Computed values

formula; space group; case; functional; remark; result
chalcopyrite BeSiAs2; -; arsenic monovacancy; r2SCAN with HSE06 band edges; -; "unpaired-electron count n_unp at a net charge of +1 0.00; unpaired-electron count n_unp at a net charge of 0 1; unpaired-electron count n_unp at a net charge of -1 0.00"
monoclinic AlNbO4; C2/m; interstitial H; r2SCAN with HSE06 band edges; -; "unpaired-electron count n_unp at a net charge of +1 0.00; unpaired-electron count n_unp at a net charge of 0 1; unpaired-electron count n_unp at a net charge of -1 0.00"
beta-TeO3; -; nitrogen incorporated on the oxygen sublattice; r2SCAN with HSE06 band edges; -; "unpaired-electron count n_unp at a net charge of +3 0.00; unpaired-electron count n_unp at a net charge of +2 1; unpaired-electron count n_unp at a net charge of +1 0.00; unpaired-electron count n_unp at a net charge of 0 1; unpaired-electron count n_unp at a net charge of -1 0.00"
Ba2ZnGe2O7; P-421m, No. 113; lithium incorporated on the zinc sublattice; r2SCAN with HSE06 band edges; -; "unpaired-electron count n_unp at a net charge of +1 0.00; unpaired-electron count n_unp at a net charge of 0 1; unpaired-electron count n_unp at a net charge of -1 0.00"
Ca3Al3NbSi2O14; P321, No. 150; nitrogen incorporated on the oxygen sublattice, on the 6g position, fractional coordinates 0.09, 0.23, 0.76; r2SCAN with HSE06 band edges; -; "unpaired-electron count n_unp at a net charge of +3 0.00; unpaired-electron count n_unp at a net charge of +2 1; unpaired-electron count n_unp at a net charge of +1 0.00; unpaired-electron count n_unp at a net charge of 0 1; unpaired-electron count n_unp at a net charge of -1 0.00"
Rb2Te3; Pnma, No. 62; bromine incorporated on the tellurium sublattice, Wyckoff position 4c at (0.01, 0.25, 0.7); r2SCAN+rVV10 with HSE06 band edges; -; "unpaired-electron count n_unp at a net charge of +1 0.00; unpaired-electron count n_unp at a net charge of 0 1; unpaired-electron count n_unp at a net charge of -1 0.00"
Er2HfS5; Pnma, No. 62; hafnium monovacancy; r2SCAN with HSE06 band edges; further charges may be stable; "unpaired-electron count n_unp at a net charge of +2 0.00; unpaired-electron count n_unp at a net charge of +1 1; unpaired-electron count n_unp at a net charge of 0 0.00; unpaired-electron count n_unp at a net charge of -2 0.00; unpaired-electron count n_unp at a net charge of -4 0.00"
RbIn5S8; C2/m, No. 12; sulfur monovacancy, crystallographic site 4i, (x, y, z) = (0.33, 0, 0.02); r2SCAN with HSE06 band edges; -; "unpaired-electron count n_unp at a net charge of +2 0.00; unpaired-electron count n_unp at a net charge of +1 1; unpaired-electron count n_unp at a net charge of 0 0.00"
AgAlGe2O6; C2/c, No. 15; germanium interstitial; r2SCAN with HSE06 band edges; further charges may be stable; "unpaired-electron count n_unp at a net charge of +2 0.00; unpaired-electron count n_unp at a net charge of +1 1; unpaired-electron count n_unp at a net charge of 0 2"
Sr3B2S6; C2/c; N on S's site, site 8f at 0.07 0.2 0.93; r2SCAN with HSE06 band edges; -; "unpaired-electron count n_unp at a net charge of +1 0.00; unpaired-electron count n_unp at a net charge of 0 1; unpaired-electron count n_unp at a net charge of -1 0.00"
ordered Sc0.25Ga0.75N; Cm, No. 8; scandium monovacancy; r2SCAN with HSE06 band edges; further charges may be stable; unpaired-electron count n_unp at a net charge of -3 0.00
Sb2F7; P21/m, No. 11; sulfur incorporated on the fluorine sublattice, atomic position 2e: 0.34, 0.25, 0.62; r2SCAN+rVV10 with HSE06 band edges; further charges may be stable; "unpaired-electron count n_unp at a net charge of +3 0.00; unpaired-electron count n_unp at a net charge of +1 0.00; unpaired-electron count n_unp at a net charge of 0 1; unpaired-electron count n_unp at a net charge of -1 0.00"
Sr4Ta2O9; P63/m, No. 176; oxygen interstitial; r2SCAN with HSE06 band edges; further charges may be stable; "unpaired-electron count n_unp at a net charge of 0 0.00; unpaired-electron count n_unp at a net charge of -1 1; unpaired-electron count n_unp at a net charge of -2 0.00"
β-AgVO3; Cm, No. 8; strontium incorporated on the silver sublattice, Wyckoff position 2a (0.3, 0, 0.91); r2SCAN with HSE06 band edges; further charges may be stable; "unpaired-electron count n_unp at a net charge of +1 0.00; unpaired-electron count n_unp at a net charge of 0 1"
KSi2P3; C2/c, No. 15; carbon incorporated on the phosphorus sublattice, 8f lattice site located at 0.15, 0.32, 0.82; r2SCAN with HSE06 band edges; further charges may be stable; "unpaired-electron count n_unp at a net charge of 0 1; unpaired-electron count n_unp at a net charge of -1 0.00"
stannite-type Cu2ZnSiS4; -; sulfur monovacancy; r2SCAN with HSE06 band edges; -; "unpaired-electron count n_unp at a net charge of +2 0.00; unpaired-electron count n_unp at a net charge of 0 0.00; unpaired-electron count n_unp at a net charge of -1 1; unpaired-electron count n_unp at a net charge of -2 0.00"